Computed values

## Ti4CO5 (C2/m, no. 12), (001) surface
r2SCAN results
r²SCAN adsorption energy of H: -0.707 eV

## TaAuBe (Cmcm, no. 63), (100) surface, slab: large
r2SCAN results
r²SCAN adsorption energy of H: -1.21 eV

## Hf2CuGa3 (Cm, no. 8), (111) surface
r2SCAN results
r²SCAN adsorption energy of H: -0.59 eV
r²SCAN adsorption energy of N: -1.66 eV
E_ads(H) − E_ads(N) (r2SCAN): 1.07 eV

## 211 MAX phase Ta2AlC, (0001) surface
r2SCAN results
r²SCAN adsorption energy of H: -1.308 eV

## FePd8 (I4/mmm, no. 139), (301) surface
r2SCAN results
r²SCAN adsorption energy of H: -0.63 eV
r²SCAN adsorption energy of O: 0.69 eV
E_ads(H) − E_ads(O) (r2SCAN): -1.32 eV

## NaCrTe2 (P-3m1, no. 164), (10-12) surface
r2SCAN results
r²SCAN adsorption energy of H: 0.72 eV
OH adsorption energy (r2SCAN): 0.244 eV
r²SCAN adsorption energy difference ΔE_H − ΔE_OH: 0.48 eV

## Tm5Pt3 (P63/mcm, no. 193)
r2SCAN results
r²SCAN adsorption energy of H: -0.95 eV

## Fe5GeB2 (I4/mcm), (001) surface
r2SCAN results
r²SCAN adsorption energy of H: -0.366 eV
CO adsorption energy (r2SCAN): -1.42 eV
r²SCAN adsorption energy difference ΔE_H − ΔE_CO: 1.06 eV

## Fe3Co4 (I4/mmm, no. 139), (110) surface
r2SCAN results
r²SCAN adsorption energy of H: -0.68 eV
CH3 adsorption energy (r2SCAN): 0.23 eV
r²SCAN adsorption energy difference ΔE_H − ΔE_CH3: -0.91 eV

## TbNi2GeP (I4mm), (103) surface, slab: large
r2SCAN results
r²SCAN adsorption energy of H: -0.04 eV
CH3 adsorption energy (r2SCAN): 0.66 eV
r²SCAN adsorption energy difference ΔE_H − ΔE_CH3: -0.70 eV

## PuPd2Si2 (I4/mmm), (112) surface
r2SCAN results
r²SCAN adsorption energy of H: -0.44 eV
CO adsorption energy (r2SCAN): -1.205 eV
r²SCAN adsorption energy difference ΔE_H − ΔE_CO: 0.77 eV

## Ho2Mo2C3 (C2/m, no. 12), (31-1) surface
r2SCAN results
r²SCAN adsorption energy of H: -1.13 eV
OH adsorption energy (r2SCAN): -2.432 eV
r²SCAN adsorption energy difference ΔE_H − ΔE_OH: 1.30 eV

## HfRh6SiP3 (P-6, no. 174)
r2SCAN results
remark: −0.98 eV on another face
r²SCAN adsorption energy of H: -0.233 eV

## Fe4CoAl2 (R-3m, no. 166), (11-20) surface
r2SCAN results
r²SCAN adsorption energy of H: -0.77 eV
r²SCAN adsorption energy of N: -0.81 eV
E_ads(H) − E_ads(N) (r2SCAN): 0.043 eV

## Zr3Rh5 (Cmcm, no. 63), (111) surface
r2SCAN results
r²SCAN adsorption energy of H: -0.90 eV
r²SCAN adsorption energy of S: -2.716 eV
E_ads(H) − E_ads(S) (r2SCAN): 1.82 eV

## Zr4Ru2In5 (P2/m, no. 10)
r2SCAN results
remark: −0.52 eV and −0.84 eV on other faces
r²SCAN adsorption energy of H: -0.494 eV

## NbAuAl2 (P4/mmm, no. 123), (102) surface, slab: large
r2SCAN results
r²SCAN adsorption energy of H: -0.66 eV

## YSnGe (Cmcm), (010) surface
r2SCAN results
r²SCAN adsorption energy of H: -0.423 eV
CO adsorption energy (r2SCAN): -1.38 eV
r²SCAN adsorption energy difference ΔE_H − ΔE_CO: 0.96 eV

## Ni6GaSi (P4/mmm, no. 123), (112) surface
r2SCAN results
r²SCAN adsorption energy of H: -0.93 eV
r²SCAN adsorption energy of S: -1.99 eV
E_ads(H) − E_ads(S) (r2SCAN): 1.06 eV

## B20 MnSi, (100) surface
r2SCAN results
r²SCAN adsorption energy of H: -0.32 eV
r²SCAN adsorption energy of S: -1.49 eV
E_ads(H) − E_ads(S) (r2SCAN): 1.17 eV

## Ruddlesden-Popper Sr2IrO4, (001) surface
r2SCAN results
r²SCAN adsorption energy of H: -0.15 eV
CH3 adsorption energy (r2SCAN): 1.19 eV
r²SCAN adsorption energy difference ΔE_H − ΔE_CH3: -1.35 eV

## MgZr2N (R-3m, no. 166), (0001) surface
r2SCAN results
r²SCAN adsorption energy of H: -1.51 eV

## Ba4Pd (P2/m, no. 10), (100) surface
r2SCAN results
r²SCAN adsorption energy of H: -0.70 eV
r²SCAN adsorption energy of O: -2.60 eV
E_ads(H) − E_ads(O) (r2SCAN): 1.89 eV

## Y2Pt4Ga3 (Cmce), (021) surface
r2SCAN results
r²SCAN adsorption energy of H: -0.52 eV
OOH adsorption energy (r2SCAN): 2.14 eV
r²SCAN adsorption energy difference ΔE_H − ΔE_OOH: -2.66 eV

## MnCo4Ge6 (I-42m), (112) surface
r2SCAN results
r²SCAN adsorption energy of H: -0.86 eV

## sigma-Ta2Al (P42/mnm, no. 136)
r2SCAN results
remark: −1.03 eV on another face
r²SCAN adsorption energy of H: -1.24 eV

## ordered Hf0.5Zr0.5N (P4/mmm, no. 123), (110) surface
r2SCAN results
r²SCAN adsorption energy of H: -0.61 eV

## Y3CBi (Cmmm, no. 65), (110) surface
r2SCAN results
r²SCAN adsorption energy of H: -1.01 eV

## TiVO3 (R-3, no. 148), (01-12) surface, slab: large
r2SCAN results
r²SCAN adsorption energy of H: 0.15 eV
r²SCAN adsorption energy of N: 0.39 eV
E_ads(H) − E_ads(N) (r2SCAN): -0.242 eV

## Ba2Ru3O10 (C2/m, no. 12), (100) surface, slab: large
r2SCAN results
r²SCAN adsorption energy of H: -1.706 eV

## BaPt5 (P6/mmm, no. 191), (10-10) surface
r2SCAN results
r²SCAN adsorption energy of H: -0.726 eV
CO adsorption energy (r2SCAN): -2.52 eV
r²SCAN adsorption energy difference ΔE_H − ΔE_CO: 1.80 eV

## BaCu3Si2 (Cmcm, no. 63), (110) surface, slab: large
r2SCAN results
r²SCAN adsorption energy of H: -0.62 eV
r²SCAN adsorption energy of O: -1.72 eV
E_ads(H) − E_ads(O) (r2SCAN): 1.10 eV